First-principles data

We ran HISS on N replacing O near the interface of an amorphous SiO$_{2}$ layer on amorphous InGaZnO$_{4}$ (3.0 Å into the amorphous InGaZnO4 from interface 1, at a site bonded to 1 Ga + 1 In + 2 Zn) (remark: one site in one model; shallow levels aren't counted; includes a wider rearrangement of the stack; a more oxidized form may be more stable) and found that its energetically favored charge state with the Fermi level at the top of the valence band of amorphous InGaZnO$_{4}$ is 5 e and its charge state of lowest formation energy at the conduction band minimum of amorphous InGaZnO$_{4}$ is -1 e.
We ran HISS on missing O atom with N added, near the boundary of amorphous Al$_{2}$O$_{3}$ on amorphous InGaZnO$_{4}$ (0.4 Å into the amorphous Al2O3 from interface 2) (remark: one site in one model; shallow levels aren't counted; includes a wider rearrangement of the stack; a more oxidized form may be more stable) and found that its energetically favored charge state with the Fermi level at the top of the valence band of amorphous InGaZnO$_{4}$ is 5 e.